Relaxed structures from a DFT study of the reaction CH3* → CH2* + H* on Si-terminated NbSi2(10-12) precovered with 7.8 CH3 per nm²

They can include metastable forms and reference structures, such as a clean host or a free molecule. Learned potentials proposed many of the starting structures, and made any amorphous part.

A slab (C12H36Nb27Si60), relaxed in rev-vdW-DF2 with the first 45 atoms held:
135
Lattice="14.3393 0 0 -4.658 10.7008 0 0 0 25" pbc="T T F"
Si 10.837 1.617 6
Si 6.56 2.243 6.037
Si -0.275 5.184 6
Si 9.787 5.81 6.037
Si 2.952 8.751 6
Si -1.325 9.377 6.037
Si 13.782 0.504 6.487
Si 2.67 4.071 6.487
Si 5.897 7.638 6.487
Nb 8.364 0.541 6.881
Si 4.105 1.081 6.863
Nb 11.592 4.108 6.881
Si 7.332 4.648 6.863
Nb 0.479 7.674 6.881
Si 10.559 8.215 6.863
Nb 0.284 2.986 7.313
Nb 3.511 6.553 7.313
Nb 6.738 10.12 7.313
Nb 1.702 0.082 7.744
Nb 4.929 3.648 7.744
Nb 8.156 7.215 7.744
Si 9.119 3.031 7.763
Si -1.993 6.598 7.763
Si 1.234 10.165 7.763
Si 12.238 1.901 8.138
Si 1.126 5.468 8.138
Si 4.353 9.035 8.138
Si 6.803 2.023 8.588
Si 2.526 2.649 8.626
Si 10.03 5.59 8.588
Si 5.753 6.216 8.626
Si -1.082 9.157 8.588
Si 8.981 9.783 8.626
Si 9.748 0.911 9.076
Si -1.364 4.478 9.076
Si 1.863 8.045 9.076
Nb 4.331 0.947 9.47
Si 0.071 1.487 9.451
Nb 7.558 4.514 9.47
Si 3.298 5.054 9.451
Nb 10.785 8.081 9.47
Si 6.525 8.621 9.451
Nb 10.589 3.393 9.901
Nb -0.523 6.96 9.901
Nb 2.704 10.526 9.901
Nb 12.009 0.494 10.308
Si 5.075 3.452 10.31
Nb 0.884 4.039 10.258
Si 8.308 7.004 10.32
Nb 4.131 7.636 10.286
Si -2.762 10.589 10.373
Si 8.207 2.299 10.686
Si 11.445 5.849 10.686
Si 0.342 9.409 10.722
Si 2.747 2.443 11.137
Si 4.944 10.199 11.146
Si 9.143 9.556 11.247
Si 12.818 3.046 11.283
Si 5.963 6.036 11.309
Si 1.73 6.624 11.265
Si 8.901 4.898 11.74
Si 5.66 1.335 11.773
Si -2.113 8.469 11.822
Nb 3.575 4.962 11.955
Nb 6.749 8.547 11.961
Nb 0.323 1.373 12.061
Si 10.388 1.902 12.147
Si 2.592 8.987 12.149
Si -0.733 5.436 12.155
Nb 6.544 3.759 12.382
Nb 9.832 7.306 12.367
Nb 3.233 0.305 12.665
Nb 7.97 0.825 12.781
Si 1.247 4.248 12.847
Nb 11.135 4.432 12.815
Si 4.397 7.382 12.918
Nb 0.173 7.977 12.898
Si 12.023 0.28 12.953
Si -3.744 9.762 13.148
Si 4.243 2.755 13.273
Si 7.424 6.348 13.285
Si 8.838 3.153 13.545
Si 1.045 10.307 13.516
Si -2.165 6.67 13.677
Si 5.085 9.727 13.71
Si 1.772 2.195 14.043
H 11.67 2.945 14.269
Si 13.493 1.458 14.449
H -1.113 3.958 14.354
H 9.607 7.649 14.439
H 6.217 3.732 14.639
C 9.847 8.757 14.599
C 12.642 3.13 14.792
H 7.607 0.852 14.928
C 5.181 3.339 14.858
H 10.456 4.774 14.888
H 8.876 9.177 14.892
C 6.68 0.201 15.048
C 1.007 7.537 14.962
H 2.095 7.718 15.005
C -1.615 10.467 15.003
C 9.617 4.033 15.061
H -1.329 9.416 15.145
C 6.981 6.359 15.166
H 0.848 6.468 15.189
H 4.64 4.202 15.273
H 5.92 6.632 15.263
H 10.532 8.732 15.457
H -2.585 10.601 15.508
H 3.77 0.375 15.565
H 5.332 2.583 15.64
H 8.857 4.653 15.551
C -2.069 6.751 15.601
C 5.302 9.552 15.613
H 2.362 10.014 15.599
H 6.033 0.801 15.7
H 7.123 5.404 15.688
H 7.58 7.129 15.678
H 10.003 3.292 15.775
H 12.419 3.359 15.845
H 0.54 8.125 15.773
C 1.82 2.694 15.887
H -1.326 6.001 15.913
H 6.259 9.072 15.862
H 11.298 6.48 16.042
H -1.749 7.716 16.013
H 4.492 8.94 16.041
H 0.926 3.28 16.146
H 2.695 3.338 16.055
H 5.268 10.548 16.081
C 13.567 0.675 16.192
H 12.625 0.153 16.419
H -4.601 10.68 16.359
H 1.89 1.829 16.56
H 13.671 1.499 16.914
